{"formula": "monoclinic Li3BrICl", "sg": "Cc", "xc": "r2SCAN", "remark": "without LO-TO splitting", "highest optical phonon frequency at Γ [cm-1]": 365}
{"formula": "trigonal PtNi2Ba2", "sg": "P-3m1", "xc": "LAK", "remark": "doubtful: it includes the strain energy of another functional's geometry", "ΔH_f [eV per atom]": -0.3}
{"formula": "orthorhombic AgSr2", "sg": "Pnnm", "xc": "PBEsol", "remark": "without LO-TO splitting", "highest optical phonon frequency at Γ [cm-1]": 128}
{"formula": "trigonal Mo2HfC3", "sg": "P-3m1", "xc": "PBEsol", "ab-plane ρ × λ [10⁻¹⁶ Ω m²]": 8.798, "ρλ figure of merit for c-axis transport [10⁻¹⁶ Ω m²]": 10.98, "Poisson's ratio ν_H in the Hill approximation": 0.299, "speed of sound (longitudinal, polycrystalline) [km/s]": 7.046, "transverse acoustic velocity v_T in polycrystalline form [km/s]": 3.773, "elastic Debye temperature θ_D [K]": 568.5}
{"formula": "rhombohedral Sc2CuO", "sg": "R3m", "xc": "PBEsol", "bulk modulus B_0 [GPa]": 118}
{"formula": "orthorhombic PdIrO4", "sg": "Cmmm", "case": "+2.25% biaxial strain in the (001) plane, other dimensions held", "xc": "r2SCAN", "lowest q = 0 optical phonon frequency ν_opt (minus sign if imaginary) [cm-1]": 46.32}
{"formula": "hexagonal AlFrTe2", "sg": "P63/mmc", "xc": "PBEsol", "volume [Å³ per atom]": 33}
{"formula": "InAl3Sb4", "sg": "Cm", "xc": "GAM", "ΔH_f [eV per atom]": 0.3}
{"formula": "2H-WS2", "case": "-2% biaxial strain in the (0001) plane", "measured": "unstrained WS2 (P63/mmc): smallest direct gap 1.98 eV (300 K, A exciton transition energy, exciton binding not added)", "xc": "HSE06+D3(BJ)", "computed direct gap E_g,dir [eV]": 2.588}
{"formula": "orthorhombic RuIr2", "sg": "Immm", "xc": "PBEsol", "volume [Å³ per atom]": 14}
{"formula": "triclinic SbI3Br2Cl6", "sg": "P-1", "case": "at 1.5 GPa", "xc": "r2SCAN+D4", "computed direct gap E_g,dir [eV]": 1.240}
{"formula": "HfAgSn2", "sg": "P4/mmm", "xc": "PET-OMAD-S (machine-learned potential)", "elastic constant C44 [GPa]": 34.71, "Poisson's ratio ν_H in the Hill approximation": 0.373}
{"formula": "hexagonal YFrS2", "sg": "P63/mmc", "xc": "PBEsol", "static dielectric constant κ": 13}
{"formula": "cubic Fe3Mn", "sg": "Pm-3m", "xc": "r2SCAN+rVV10", "computed band gap [eV]": 0.0}
{"formula": "rhombohedral In7P6Sb", "sg": "R3m", "case": "+3% shear strain between [1-100] and [11-20]", "xc": "PBEsol", "energy relative to the unstrained structure [meV/atom]": 2.111, "shear component of the stress tensor [GPa]": 0.917}
{"formula": "HfRu2Ti", "sg": "P4/mmm", "case": "on the lattice of HfRu2In", "xc": "PBEsol+SOC", "computed band gap [eV]": 0.0}